Computed values

WC predicts that a (100) slab of orthorhombic strontium nickel germanide (SrNiGe2) in Cmmm (film 4.1 angstroms in thickness) has a theoretical band gap of 0.00 eV.

N12 gives orthorhombic Nb8B4Sn2SeS in Imm2 a theoretical band gap of 0.00 eV.

HSE12 predicts that a (11-20) slab of trigonal Y2CN2O2 in P-3m1 (film 3.7 angstroms in thickness) has a theoretical band gap of 4.92 eV.

r2SCAN+SOC predicts that monoclinic intermetallic Lu5Ir2 in C2/c has a theoretical band gap of 0.00 eV.

vdW-DF3-opt2 gives the (010) surface of NiCu2Al2 in Cm (5.3 Å film) a theoretical band gap of 0.00 eV.

HSE12 predicts that rhombohedral intermetallic Al9Ni4Pt2 in R3 has a theoretical band gap of 0.00 eV.

DFT (r2SCAN) gives BaSr2Ru3O9 in R3m a theoretical band gap of 0.00 eV.

HSE12s predicts that a thin film exposing the (001) face of calcium hexafluorotitanate (thickness ≈ 8 Å, H substituted for the outermost F) has a theoretical band gap of 4.87 eV.